r2SCAN+rVV10 predicts that Tl$_{4}$Ru$_{2}$OCl$_{10}$ (I4/mmm) has an energy offset ΔE to the next same-spin valence band of 0.35 eV.

r2SCAN+rVV10 predicts that NpOF3 (C2/m) has a m$_{n}$* at 5° to the bc-plane normal of 6.2 m₀.

HSE06 hybrid DFT predicts that Sr$_{2}$NiPoO$_{6}$ (C2/m) has a magnitude of the largest Ni magnetic moment within atomic spheres of 1.68 μB.

r2SCAN meta-GGA gives Mg$_{4}$Al$_{5}$ (P6$_{3}$/mmc) a reflectance at 450 nm of 77 %, a reflectance at 550 nm of 79 %, a reflectance at 633 nm of 80 % and a reflectance at 650 nm of 79 %.

r2SCAN meta-GGA predicts that Sc$_{2}$Zr$_{2}$Zn (I4/mmm) has an E$_{form}$ of -0.13 eV per atom.

r2SCAN meta-GGA predicts that Ta2NbIn (P4/mmm) has a PDOS(E$_{F}$) of tantalum 5d orbitals per eV per atom of Ta of 0.59, a PDOS(E$_{F}$) of niobium 4d orbitals per eV per atom of Nb of 0.37, a PDOS(E$_{F}$) of indium 5s orbitals per eV per atom of In of 0.005 and a PDOS(E$_{F}$) of indium 5p orbitals per eV per atom of In of 0.063.

r2SCAN meta-GGA gives YIrAs (P-62m) (remark: metallic, and in good metals electrons carry most of the heat) a bulk modulus divided by modulus of rigidity of 2.38, a longitudinal elastic wave velocity (v$_{l}$) of 4.71 km s⁻¹, a S-wave velocity V$_{S}$ of 2.44 km s⁻¹, an average sound speed v$_{avg}$ of 2.74 km s⁻¹, a T$_{D}$ of 309 K and a glass limit of κ$_{lat}$ of 0.77 W/m-K.

r2SCAN meta-GGA predicts that V₂YbK₂RbO₈ (P3̄m1) has a distance to the convex hull of 0.0 meV/atom, a cohesive energy per atom of 5.34 eV per atom, a calculated density of 4.11 g/cm^3 and an E$_{form}$ (SOC) of -2.740 eV per atom.

r2SCAN+rVV10 gives C$_{12}$H$_{15}$N$_{5}$O$_{5}$ (P$\bar{1}$) an average Bader volume of C of 8.5 Å³, an average Bader volume of H of 5.4 Å³, an average Bader volume of O of 16.1 Å³ and an average Bader volume of N of 11.0 Å³.

r2SCAN meta-GGA gives HfPdZn (P4/mmm) a distance between the nearest palladium and zinc atoms of 2.71 angstrom, a distance between the nearest hafnium and palladium atoms of 2.82 angstrom and a distance between the nearest hafnium and zinc atoms of 2.84 angstrom.

r2SCAN meta-GGA gives FeNi2Cu (Pmmm) a volume-normalized absorption cross section of a small nanosphere in water (400–700 nm) of 14 μm²/μm³ and a volume-normalized absorption cross section of a small nanosphere in water (700–1350 nm) of 4.5 μm²/μm³.

r2SCAN meta-GGA gives Na$_{2}$Sm$_{2}$Ti$_{3}$O$_{10}$ (I4/mmm) an energy separation between the two highest valence bands of 0.00 eV.

r2SCAN meta-GGA gives Hf$_{3}$Mn$_{2}$Ru (Cmmm) a bulk modulus K of 147 GPa.

r2SCAN meta-GGA predicts that Na$_{2}$AgAs (Cmcm) has a distance to the convex hull of 0.0 meV/atom, a cohesive energy per atom of 2.45 eV per atom and a calculated density of 4.18 g/cm^3.

r2SCAN meta-GGA gives Cr$_{8}$P$_{5}$ (Amm2) a distance between the nearest chromium and phosphorus atoms of 2.32 angstrom.

r2SCAN meta-GGA predicts that KBa$_{2}$PaO$_{5}$ (Immm) has a protactinium 5f occupation number per atom of 1.6, a centre of gravity of the occupied Pa 5f states with respect to the top of the valence band of -1.50 eV, an oxygen 2p occupation number per atom of 5.0 and a centre of gravity of the occupied O 2p states with respect to the top of the valence band of -1.61 eV.